Computed values

| Compound | Symmetry | Functional | Result |
|---|---|---|---|
| MgN2Ti | Pmmn, orthorhombic | HSE | computed band gap 1.8 eV |
| GaAs | P63/mmc | GGA-PBEsol | mean density of states in a window of roughly ±0.2 eV centred on EF 0.426 states/eV per atom |